GeNi2Sr (space group No. 194), r2SCAN structure by r2SCAN → G/A (ballistic) across (0001) 0.195 ×10¹⁵ S/m², G/A (ballistic) across (10-10) 0.875 ×10¹⁵ S/m², G/A (ballistic) across (11-20) 0.862 ×10¹⁵ S/m², G/A (ballistic) across (10-11) 0.831 ×10¹⁵ S/m²
Ga12Lu4Ni (space group No. 229), r2SCAN structure by LAK → G/A (ballistic) across (001) 0.234 ×10¹⁵ S/m², G/A (ballistic) across (110) 0.234 ×10¹⁵ S/m², G/A (ballistic) across (111) 0.239 ×10¹⁵ S/m²
CaGe2Pt2 (space group No. 129) by RPBE (remark: not checked against measurements; the lattice has imaginary phonons at 295 K in one or more functionals) → G/A (ballistic) across (001) 0.196 ×10¹⁵ S/m², G/A (ballistic) across (100) 0.686 ×10¹⁵ S/m², G/A (ballistic) across (110) 0.669 ×10¹⁵ S/m², G/A (ballistic) across (101) 0.640 ×10¹⁵ S/m², G/A (ballistic) across (111) 0.646 ×10¹⁵ S/m², ballistic conductance per area, mean over all planes 0.555 ×10¹⁵ S/m²
SrCa2In2Ge (space group Cmcm), r2SCAN structure, axes a < b < c by HSE06 → G/A (ballistic) across (001) 0.106 ×10¹⁵ S/m², G/A (ballistic) across (100) 0.381 ×10¹⁵ S/m², G/A (ballistic) across (010) 0.0962 ×10¹⁵ S/m², G/A (ballistic) across (110) 0.357 ×10¹⁵ S/m², G/A (ballistic) across (101) 0.361 ×10¹⁵ S/m², G/A (ballistic) across (011) 0.114 ×10¹⁵ S/m²
BaGe (space group No. 63), r2SCAN structure, axes c < a < b by r²SCAN + spin-orbit coupling → G/A (ballistic) across (111) 0.123 ×10¹⁵ S/m²
La3Ga (space group Pm-3m), r2SCAN structure by LAK (remark: the lattice has imaginary phonons at 295 K in one or more functionals) → G/A (ballistic) across (001) 0.641 ×10¹⁵ S/m², G/A (ballistic) across (110) 0.658 ×10¹⁵ S/m², G/A (ballistic) across (111) 0.664 ×10¹⁵ S/m²
K3Au5In (space group Imma), r2SCAN structure, axes a < c < b by r²SCAN + spin-orbit coupling → G/A (ballistic) across (111) 0.206 ×10¹⁵ S/m²
GeRhZr (space group No. 62), r2SCAN structure, axes b < a < c by PBEsol → G/A (ballistic) across (111) 0.453 ×10¹⁵ S/m²
NiPd2Te2 (space group No. 72), r2SCAN structure, axes c < a < b by r²SCAN + spin-orbit coupling → G/A (ballistic) across (001) 0.386 ×10¹⁵ S/m², G/A (ballistic) across (100) 0.387 ×10¹⁵ S/m², G/A (ballistic) across (010) 0.400 ×10¹⁵ S/m², G/A (ballistic) across (110) 0.407 ×10¹⁵ S/m², G/A (ballistic) across (101) 0.388 ×10¹⁵ S/m², G/A (ballistic) across (011) 0.395 ×10¹⁵ S/m²
GePdTi (space group No. 62), r2SCAN structure, axes b < a < c by r²SCAN + spin-orbit coupling (remark: its Fermi surface is small, so slight doping could change this greatly) → G/A (ballistic) across (111) 0.0490 ×10¹⁵ S/m²
C8K (space group No. 70), r2SCAN structure, axes a < b < c by LAK → G/A (ballistic) across (001) 0.0859 ×10¹⁵ S/m², G/A (ballistic) across (100) 0.454 ×10¹⁵ S/m², G/A (ballistic) across (010) 0.433 ×10¹⁵ S/m², G/A (ballistic) across (110) 0.433 ×10¹⁵ S/m², G/A (ballistic) across (101) 0.443 ×10¹⁵ S/m², G/A (ballistic) across (011) 0.404 ×10¹⁵ S/m²
Y3Ru (space group Pnma), r2SCAN structure, axes c < a < b by LAK → G/A (ballistic) across (001) 0.218 ×10¹⁵ S/m², G/A (ballistic) across (100) 0.173 ×10¹⁵ S/m², G/A (ballistic) across (010) 0.229 ×10¹⁵ S/m², G/A (ballistic) across (110) 0.194 ×10¹⁵ S/m², G/A (ballistic) across (101) 0.200 ×10¹⁵ S/m², G/A (ballistic) across (011) 0.216 ×10¹⁵ S/m²
YNiGa (space group Pnma), r2SCAN structure, axes b < a < c by PBEsol → G/A (ballistic) across (111) 0.508 ×10¹⁵ S/m²
C4NiSc3 (space group No. 71), r2SCAN structure, axes a < b < c by r2SCAN → G/A (ballistic) across (111) 0.310 ×10¹⁵ S/m²
Al2Si2Sr (space group No. 164), r2SCAN structure by HSE06 (remark: its Fermi surface is small, so slight doping could change this greatly) → G/A (ballistic) across (0001) 0.0119 ×10¹⁵ S/m², G/A (ballistic) across (10-10) 0.0220 ×10¹⁵ S/m², G/A (ballistic) across (11-20) 0.0223 ×10¹⁵ S/m², G/A (ballistic) across (10-11) 0.0207 ×10¹⁵ S/m²
B2RuY (space group No. 62), r2SCAN structure, axes b < a < c by r2SCAN → G/A (ballistic) across (001) 0.323 ×10¹⁵ S/m², G/A (ballistic) across (100) 0.353 ×10¹⁵ S/m², G/A (ballistic) across (010) 0.379 ×10¹⁵ S/m², G/A (ballistic) across (110) 0.353 ×10¹⁵ S/m², G/A (ballistic) across (101) 0.347 ×10¹⁵ S/m², G/A (ballistic) across (011) 0.363 ×10¹⁵ S/m²
InP3 (space group No. 166), r2SCAN structure by r²SCAN + spin-orbit coupling → G/A (ballistic) across (0001) 0.0845 ×10¹⁵ S/m², G/A (ballistic) across (10-10) 0.0824 ×10¹⁵ S/m², G/A (ballistic) across (11-20) 0.0821 ×10¹⁵ S/m², G/A (ballistic) across (10-11) 0.0816 ×10¹⁵ S/m²
B3Rh7 (space group No. 186), r2SCAN structure by r²SCAN + spin-orbit coupling → G/A (ballistic) across (0001) 0.408 ×10¹⁵ S/m², G/A (ballistic) across (10-10) 0.488 ×10¹⁵ S/m², G/A (ballistic) across (11-20) 0.487 ×10¹⁵ S/m², G/A (ballistic) across (10-11) 0.463 ×10¹⁵ S/m²
Ge2NiSr (space group No. 63), r2SCAN structure, axes c < a < b by LAK → G/A (ballistic) across (111) 0.589 ×10¹⁵ S/m²
LaMg2Pd (space group No. 63), r2SCAN structure, axes a < c < b by LAK → G/A (ballistic) across (111) 0.399 ×10¹⁵ S/m²
LaZn2Al2 (space group I4/mmm), r2SCAN structure by LAK → G/A (ballistic) across (001) 0.354 ×10¹⁵ S/m², G/A (ballistic) across (100) 0.477 ×10¹⁵ S/m², G/A (ballistic) across (110) 0.443 ×10¹⁵ S/m², G/A (ballistic) across (101) 0.470 ×10¹⁵ S/m², G/A (ballistic) across (111) 0.440 ×10¹⁵ S/m²
CaGa4 (space group I4/mmm), r2SCAN structure by r2SCAN → G/A (ballistic) across (001) 0.193 ×10¹⁵ S/m², G/A (ballistic) across (100) 0.424 ×10¹⁵ S/m², G/A (ballistic) across (110) 0.404 ×10¹⁵ S/m², G/A (ballistic) across (101) 0.398 ×10¹⁵ S/m², G/A (ballistic) across (111) 0.392 ×10¹⁵ S/m²
Ge5Ti6 (space group No. 72), r2SCAN structure, axes c < a < b by r2SCAN → G/A (ballistic) across (001) 0.443 ×10¹⁵ S/m², G/A (ballistic) across (100) 0.297 ×10¹⁵ S/m², G/A (ballistic) across (010) 0.209 ×10¹⁵ S/m², G/A (ballistic) across (110) 0.288 ×10¹⁵ S/m², G/A (ballistic) across (101) 0.412 ×10¹⁵ S/m², G/A (ballistic) across (011) 0.432 ×10¹⁵ S/m²
AsCaPt (space group No. 109), r2SCAN structure by PBEsol → G/A (ballistic) across (001) 0.171 ×10¹⁵ S/m², G/A (ballistic) across (100) 0.330 ×10¹⁵ S/m², G/A (ballistic) across (110) 0.370 ×10¹⁵ S/m², G/A (ballistic) across (101) 0.330 ×10¹⁵ S/m², G/A (ballistic) across (111) 0.370 ×10¹⁵ S/m²
trigonal Bi2Pt (space group No. 157), r2SCAN structure by PBEsol (remark: without dispersion, so weakly bound layers or chains may lie too far apart) → G/A (ballistic) across (0001) 0.273 ×10¹⁵ S/m², G/A (ballistic) across (10-10) 0.227 ×10¹⁵ S/m², G/A (ballistic) across (11-20) 0.232 ×10¹⁵ S/m², G/A (ballistic) across (10-11) 0.264 ×10¹⁵ S/m²
FeAl6 (space group Cmcm), r2SCAN structure, axes b < a < c by LAK → G/A (ballistic) across (111) 0.341 ×10¹⁵ S/m²
LiPd2Sn (space group No. 225), r2SCAN structure by r²SCAN + spin-orbit coupling (remark: the lattice has imaginary phonons at 295 K in one or more functionals) → G/A (ballistic) across (001) 0.905 ×10¹⁵ S/m², G/A (ballistic) across (110) 0.897 ×10¹⁵ S/m², G/A (ballistic) across (111) 0.915 ×10¹⁵ S/m²
Ni2Sc3Si3 (space group No. 63), r2SCAN structure, axes a < b < c by PBEsol → G/A (ballistic) across (111) 0.313 ×10¹⁵ S/m²
LaCuSn (space group P63/mmc), r2SCAN structure by r²SCAN + spin-orbit coupling → G/A (ballistic) across (0001) 0.0650 ×10¹⁵ S/m², G/A (ballistic) across (10-10) 0.131 ×10¹⁵ S/m², G/A (ballistic) across (11-20) 0.134 ×10¹⁵ S/m², G/A (ballistic) across (10-11) 0.124 ×10¹⁵ S/m²
Mo6Se8Y (space group No. 148), r2SCAN structure by HSE06 → G/A (ballistic) across (0001) 0.226 ×10¹⁵ S/m², G/A (ballistic) across (10-10) 0.0973 ×10¹⁵ S/m², G/A (ballistic) across (11-20) 0.0983 ×10¹⁵ S/m², G/A (ballistic) across (10-11) 0.149 ×10¹⁵ S/m²
Y3Zn11 (space group No. 71), r2SCAN structure, axes a < b < c by PBEsol → G/A (ballistic) across (111) 0.549 ×10¹⁵ S/m²
Nb5Pt3O (space group P63/mcm), r2SCAN structure by r²SCAN + spin-orbit coupling → G/A (ballistic) across (0001) 0.462 ×10¹⁵ S/m², G/A (ballistic) across (10-10) 0.248 ×10¹⁵ S/m², G/A (ballistic) across (11-20) 0.249 ×10¹⁵ S/m², G/A (ballistic) across (10-11) 0.416 ×10¹⁵ S/m²